Computed values

V$_{6}$PtPd (P4/mmm, No. 123) | DFT (r2SCAN) | average volume per atom 14 Å^3/atom
Ag$_{6}$BiSbSe$_{6}$ (R3, No. 146), +4.5% [11$\bar{2}$0]/[1$\bar{1}$00] shear strain | DFT (PBE) | conduction-band effective mass 0.46 mₑ
SnSi$_{4}$C$_{5}$ (P3m1, No. 156) | GW (G0W0 from PBEsol) | computed minimum direct band gap 3.276 eV
CaSnZr$_{2}$O$_{6}$ (P4/mmm, No. 123), in the unit cell of PbSnZr$_{2}$O$_{6}$ | DFT (PBE) | mean distance to the closest neighbouring atom 2.253 Å | average nearest-neighbor distance at the 12-coordinate Ca site 2.917 Å